Simulation summary

Lu3As2Se (No. 164) by r2SCAN+rVV10 -> magnetic moment per atom 0.0 Bohr magnetons per atom
Y2Rh2In (No. 71), (011) face by r2SCAN -> work function φ 3.2 eV
Lu16Zr15SiO56 (No. 8) by r2SCAN -> magnetic moment per atom 0.0 Bohr magnetons per atom
HgAs (No. 164) by r2SCAN+D4 -> magnetic moment per atom 0.0 Bohr magnetons per atom
Bi3Te2Se (No. 164) by r2SCAN+rVV10 -> B_0 32 GPa
B2 cobalt monoaluminide, (211) face by r2SCAN -> surface formation energy 2.7 J m-2
Ag16ScAl15Se8S24 (P1) by r2SCANh -> magnetic moment per atom 0.0 Bohr magnetons per atom
MnRu5Ga4 (P4/mmm) by r2SCAN -> mean atomic volume 13 A^3/atom
Ti4N3 (R-3m) by r2SCAN -> density 5.17 g/cm^3, energy relative to competing phases 56 meV/atom, crystal binding energy relative to isolated atoms 6.44 eV/atom, density of states at the Fermi level 0.33 per eV per atom
Ho6Ni2Ga (No. 71), (101) face, without spin polarization by r2SCAN -> surface formation energy 1.2 J m-2
BaCaSi (No. 62) by r2SCAN+rVV10 -> magnetic moment per atom 0.0 Bohr magnetons per atom
SrIr2B2 (No. 70), (101) face by r2SCAN -> work function φ 4.0 eV
fresnoite-type K2V3O8, (100) face by r2SCAN+U -> surface formation energy 0.7 J m-2
Ru16AgSi15 (No. 225) by r2SCAN -> enthalpy of formation -0.6 eV/atom
Ir3B2 (No. 43), dilute Al solute by r2SCAN -> dilute heat of solution of Al -0.76 eV, solution enthalpy ΔH_sol of Al at the solid solubility limit 1.32 eV, Al solute misfit volume ΔV -0.1 Å^3
Zn2MnTa2O8 (No. 15), neutral oxygen-site vacancy, O-rich growth conditions by r2SCAN+U -> ΔE_f 5.2 eV
AgC6F5 (Cmcm) by r2SCAN+rVV10 -> calculated band gap E_g 3.1 eV
CaNi5Zn7 (No. 44), (001) face, without spin polarization by r2SCAN -> surface formation energy 1.3 J m-2
CuZn8Al15O32 (R-3m) by r2SCANh -> calculated band gap E_g 2.7 eV
Ga2GeS (No. 122) by HSE06+D3 -> calculated band gap E_g 1.8 eV
LaMgB3O7 (No. 67), neutral oxygen-site vacancy by r2SCAN -> change in total supercell magnetisation on introducing a vacancy 0.00 Bohr magnetons
Ba3Y2O6 (No. 139), nitrogen-for-oxygen substitution by r2SCAN, against HSE06's band edges -> classical energy barrier to non-radiative capture at the defect 0.36 eV, acceptor-related emission peak energy 1.19 eV
gahnite (zinc aluminate) by r2SCAN+U -> B_0 213 GPa; vs experiment: bulk modulus 208.5 GPa (gahnite, adiabatic, Brillouin scattering)
Sr3Sn2O7 (No. 63) by HSE06 -> calculated band gap E_g 4.1 eV